Computed values

reaction AlH3(N(CH3)3)* → AlH3* + N(CH3)3* on Ru(0001) precovered with 1.3 hfac per nm², 1.59 nm² cell, hfac: hexafluoroacetylacetonate | optB88-vdW//rev-vdW-DF2 (remark: the same calculation in rev-vdW-DF2 missed its lab check on clean surfaces' barriers; the clean surface's value is doubtful; the clean surface's cell may differ in width) | difference in gas-referenced transition-state energy between the covered and clean surfaces (covered − clean) 0.03 eV
reaction Ir(EtCp)(chd)* → Ir(cyclo[CH2CHCHCHCHCH])(EtCp)* + H* on Ir(211) precovered with 7.7 CO per nm², 1.82 nm² cell, chd: 1,3-cyclohexadiene | rev-vdW-DF2 (remark: this method missed its lab check on clean surfaces' barriers; the clean surface's value is doubtful) | difference in gas-referenced transition-state energy between the covered and clean surfaces (covered − clean) 2.90 eV
dissociation of adsorbed CH3OH into adsorbed CH3 and OH on Mo(110) with 1.7 ethylbenzene (PhEt) molecules per nm² already adsorbed, 1.75 nm² cell, PhEt: ethylbenzene | rev-vdW-DF2 (remark: this method missed its lab check on clean surfaces' barriers; the search may have missed a lower arrangement of the layer; the clean surface's cell may differ in width) | difference in gas-referenced transition-state energy between the covered and clean surfaces (covered − clean) 0.23 eV
dissociation of adsorbed CO2 into adsorbed CO and O on O-precovered Rh(211) (7.5 O atoms per nm²), A = 1.07 nm² | r²SCAN+rVV10//rev-vdW-DF2 (remark: the same calculation in rev-vdW-DF2 missed its lab check on clean surfaces' barriers; the barrier may be too high, as the path starts above the reactants' lowest state; the layer rearranges into a higher form than its reference, and a lower one may exist; the slab's lower magnetic state isn't used; it binds differently on the clean surface) | difference in gas-referenced transition-state energy between the covered and clean surfaces (covered − clean) 0.99 eV